| Formula | Theory | Remark | log₁₀ kub (s⁻¹), upper bound at T = 300 °C and p(N2) = 100 Pa |
|---|---|---|---|
| gas-phase reaction Co(CO)4 → Co(CO)3 + CO | a collision-limit estimate on ωB97M-V//PBE0-D3(BJ) with Lindemann falloff | not checked against measurements; unsure, as CCSD(T) disagrees | 5.0 |